{"formula": "CdHgSTe", "sg": "R3m, #160", "xc": "MACE-MPA-0 (machine-learned potential)", "remark": "without LO-TO splitting", "highest optical phonon frequency at Γ [cm-1]": 222}
{"formula": "rock salt CHf", "case": "uniaxially strained by +1% along [001]", "xc": "SevenNet-l3i5 (machine-learned potential)", "remark": "without LO-TO splitting", "highest optical phonon frequency at Γ [cm-1]": 319}
{"formula": "BO3Y", "sg": "R-3c, #167", "xc": "SevenNet-0 (machine-learned potential)", "remark": "without LO-TO splitting", "highest optical phonon frequency at Γ [cm-1]": 801}
{"formula": "WS2", "case": "sheet, +0.8% uniaxial strain in its plane, at right angles to a shortest lattice vector", "xc": "GFN1-xTB (tight binding)", "remark": "without LO-TO splitting", "highest optical phonon frequency at Γ [cm-1]": 448}
{"formula": "CsCl-type AlFe", "case": "+2.4% biaxial strain in (001), no Poisson relaxation", "xc": "MEAM (force field)", "remark": "without LO-TO splitting", "highest optical phonon frequency at Γ [cm-1]": 233}
{"formula": "GeSiTi2", "sg": "Pmmm, #47", "xc": "DFT-PBEsol", "remark": "without LO-TO splitting", "highest optical phonon frequency at Γ [cm-1]": 368}
{"formula": "CoMoW6", "sg": "P-6m2, #187", "xc": "MACE-MPA-0 (machine-learned potential)", "remark": "without LO-TO splitting", "highest optical phonon frequency at Γ [cm-1]": 150}
{"formula": "GeO6Ti2", "sg": "C2, #5", "xc": "SevenNet-0 (machine-learned potential)", "remark": "without LO-TO splitting", "highest optical phonon frequency at Γ [cm-1]": 946}
{"formula": "AlAsGaN", "sg": "Pc, #7", "xc": "PET-MAD-S 1.6 (machine-learned potential)", "remark": "without LO-TO splitting", "highest optical phonon frequency at Γ [cm-1]": 783}
{"formula": "AlInNi2", "sg": "P4/mmm, #123", "xc": "DFT-PBE", "remark": "without LO-TO splitting", "highest optical phonon frequency at Γ [cm-1]": 257}
{"formula": "AlGaInSb3", "sg": "P3m1, #156", "xc": "PET-MAD-S 1.6+D3(BJ) (machine-learned potential)", "remark": "without LO-TO splitting", "highest optical phonon frequency at Γ [cm-1]": 319}
{"formula": "TiSiO4", "sg": "Cmmm", "case": "-2% biaxial strain in the (001) plane", "xc": "DFT-PBE", "remark": "without LO-TO splitting", "highest optical phonon frequency at Γ [cm-1]": 866}
{"formula": "BeO", "sg": "P42/mnm", "case": "-2% biaxial strain in the (001) plane", "xc": "DFT-r2SCAN", "remark": "without LO-TO splitting", "highest optical phonon frequency at Γ [cm-1]": 1006, "observed": "unstrained BeO (bromellite, P63mc): highest zone-centre phonon 1097 cm⁻¹ (Raman)"}
{"formula": "cubic perovskite YAlO3", "sg": "Pm-3m", "xc": "DFT-PBE", "remark": "without LO-TO splitting", "highest optical phonon frequency at Γ [cm-1]": 759}
{"formula": "BaF4Pb", "sg": "P4/nmm, #129", "xc": "PET-MAD-S 1.6+D3(BJ) (machine-learned potential)", "remark": "without LO-TO splitting", "highest optical phonon frequency at Γ [cm-1]": 426}
{"formula": "ZrSiC2", "sg": "P63mc", "xc": "PET-MAD-S 1.6 (machine-learned potential)", "remark": "without LO-TO splitting", "highest optical phonon frequency at Γ [cm-1]": 865}
{"formula": "B2 AlCo", "sg": "Pm-3m, #221", "case": "uniaxial strain ∥ [111]: +2%, transverse dimensions constant", "xc": "EAM (force field)", "remark": "without LO-TO splitting", "highest optical phonon frequency at Γ [cm-1]": 369}
{"formula": "La2MnS6Ti", "sg": "Fm-3m, #225", "xc": "SevenNet-l3i5 (machine-learned potential)", "remark": "without LO-TO splitting", "highest optical phonon frequency at Γ [cm-1]": 484}
{"formula": "rock salt NZr", "case": "uniaxially strained by -0.8% along [001]", "xc": "DFT-PBE", "remark": "without LO-TO splitting", "highest optical phonon frequency at Γ [cm-1]": 498}
{"formula": "H3ISr2", "sg": "P-3m1, #164", "case": "uniaxial strain ∥ [1-100]: +2%, transverse dimensions constant", "xc": "DFT-PBE", "remark": "without LO-TO splitting", "highest optical phonon frequency at Γ [cm-1]": 904}
{"formula": "PtPdSi2", "sg": "P21/m", "case": "-1% biaxial strain in the (010) plane", "xc": "PET-OMat-S (machine-learned potential)", "remark": "without LO-TO splitting", "highest optical phonon frequency at Γ [cm-1]": 392}
{"formula": "TiWO5", "sg": "Pmn21", "xc": "PET-OMat-S (machine-learned potential)", "remark": "without LO-TO splitting", "highest optical phonon frequency at Γ [cm-1]": 944}
{"formula": "CaF2-type NiSi2", "case": "shear strain of +3.6% between the [001] and [110] directions", "xc": "DFT-PBEsol", "remark": "without LO-TO splitting", "highest optical phonon frequency at Γ [cm-1]": 343}
{"formula": "AsO3Sn", "sg": "Fm-3m, #225", "xc": "SevenNet-l3i5 (machine-learned potential)", "remark": "without LO-TO splitting", "highest optical phonon frequency at Γ [cm-1]": 643}
{"formula": "Ge3Sn", "sg": "P63mc, #186", "xc": "DFT-PBE", "remark": "without LO-TO splitting", "highest optical phonon frequency at Γ [cm-1]": 249}
{"formula": "Ag2SrSnS4", "sg": "C2/m", "xc": "PET-OMat-S (machine-learned potential)", "remark": "without LO-TO splitting", "highest optical phonon frequency at Γ [cm-1]": 252}
{"formula": "ScYN2", "sg": "P3m1", "xc": "DFT-PBE", "remark": "without LO-TO splitting", "highest optical phonon frequency at Γ [cm-1]": 527}
{"formula": "Li2PdSb", "sg": "F-43m, #216", "xc": "DFT-PBEsol", "remark": "without LO-TO splitting", "highest optical phonon frequency at Γ [cm-1]": 368}
{"formula": "Ga2InP2As", "sg": "Imm2", "xc": "DFT-PBEsol", "remark": "without LO-TO splitting", "highest optical phonon frequency at Γ [cm-1]": 364}
{"formula": "GeN8Si4Ti", "sg": "I-4, #82", "xc": "GFN1-xTB (tight binding)", "remark": "without LO-TO splitting", "highest optical phonon frequency at Γ [cm-1]": 799}
{"formula": "Bi2Te2Se", "case": "sheet, +0.8% biaxial strain in its plane", "xc": "DFT-PBEsol", "remark": "without LO-TO splitting", "highest optical phonon frequency at Γ [cm-1]": 156}
{"formula": "O4Sn3Zn", "sg": "I4mm, #107", "xc": "PBE+U+D3(BJ)-ATM", "remark": "without LO-TO splitting", "highest optical phonon frequency at Γ [cm-1]": 553}